First-principles data

Calculations on the AgIn₄AlSe₈(001) surface in P2, #3 with r2SCAN+rVV10 yield an E_surf of 0.8 J/m2.
With r2SCAN+rVV10, we obtain for the Gd₃YO₆(123̄2) surface in R3̄, #148 an E_surf of 1.5 J/m2.
Calculations on the Na₂HgSiTe₄(100) surface in C2, #5 with r2SCAN+rVV10 yield an E_surf of 0.3 J/m2.
With r²SCAN, we obtain for the (01-11) surface of Hf2TiN3 in P-3m1 an E_surf of 1.9 J/m2.
Calculations on the (11-21) surface of Sr17Cu18CdP18 in P-3m1 with r²SCAN yield an E_surf of 0.9 J/m2.
With r²SCAN, we obtain for the PdZn₄(110) surface in I4/m, #87 an E_surf of 1.3 J/m2.
With r²SCAN, we obtain for the ErMnSi(201) surface in Pnma, #62 an E_surf of 1.6 J/m2.
Calculations on the (201) surface of Ni2ZnP in Pnma (no spin) with r²SCAN yield an E_surf of 1.4 J/m2.
With r²SCAN, we obtain for the (110) surface of Ca23NiHf4O32 in Cmmm an E_surf of 0.8 J/m2.
Calculations on the BiSb₂Te₄(0001) surface in R3̄m, #166 with r2SCAN+rVV10 yield an E_surf of 0.2 J/m2.
Calculations on the BaTl₈(411) surface in I4/mmm, #139 with r2SCAN+rVV10 yield an E_surf of 0.6 J/m2.
Calculations on the SrSi2-type barium disilicide(210) surface with r²SCAN yield an E_surf of 0.7 J/m2.
With r²SCAN, we obtain for the antiperovskite manganese copper nitride(310) surface an E_surf of 1.7 J/m2.
With r²SCAN, we obtain for the Mg₃Al₂Ge₃(101) surface in Pnma, #62 an E_surf of 0.8 J/m2.
Calculations on the (310) surface of Ba3Nb4O12 in Im-3m with r²SCAN yield an E_surf of 1.2 J/m2.
With r²SCAN, we obtain for the Ti₃Ni₄Ga₂(0001) surface in R3̄m, #166 (NSP calculation) an E_surf of 1.6 J/m2.